First-principles data

Q: What does TASK give for indium on the hafnium site near the interface of a-HfO₂ on a-In₂O₃ (at a depth of 2.2 Å in amorphous HfO₂ from interface 1, 6-fold coordinated by O) (remark: one site in one model; a metastable level in HSE06; the same calculation in HSE06 missed its lab check)?
A: The (0/-1) charge transition level above the VBM of amorphous In₂O₃ is 0.33 eV.